Computed values

crystal; symmetry; system; method; conduction-band deformation potential [eV]
AlSiP3; Pnma; temperature: 600, bands: hse06, carriers: electrons, doping: 19; strained cells' levels (r2SCAN, without spin-orbit coupling); 2.3
Cu4TiSe4; R3m; temperature: 900, bands: hse06, carriers: electrons, doping: 19; strained cells' levels (r2SCAN, without spin-orbit coupling); 1.7
In3AsS3; Cm; -; strained cells' levels (r2SCAN, without spin-orbit coupling); 3.5
ZnGaON; Pmc21; -; strained cells' levels (r2SCAN, without spin-orbit coupling); 4.6
LaAsS; Pnma; temperature: 900, bands: hse06, carriers: electrons, doping: 19; strained cells' levels (r2SCAN, without spin-orbit coupling); 2.7
LaAsSe; Pnma; temperature: 600, bands: hse06, carriers: electrons, doping: 19; strained cells' levels (r2SCAN, without spin-orbit coupling); 3.1
Pb7Bi4Te13; P-1; temperature: 600, bands: hse06, carriers: electrons, doping: 19; strained cells' levels (r2SCAN, without spin-orbit coupling); 2.6
Ag2MgSiTe4; I-4; temperature: 600, bands: hse06, carriers: electrons, doping: 19; strained cells' levels (r2SCAN, without spin-orbit coupling); 3.3
In4Se2S; Pnnm; temperature: 300, bands: hse06, carriers: electrons, doping: 19; strained cells' levels (r2SCAN, without spin-orbit coupling); 2.4
Ga2SbP; I-42d; temperature: 900, bands: hse06, carriers: electrons, doping: 19; strained cells' levels (r2SCAN, without spin-orbit coupling); 5.0
HgTe6; C2; -; strained cells' levels (r2SCAN, without spin-orbit coupling); 2.2
BiSbSe4; Cm; temperature: 600, bands: hse06, carriers: electrons, doping: 19; strained cells' levels (r2SCAN, without spin-orbit coupling); 2.2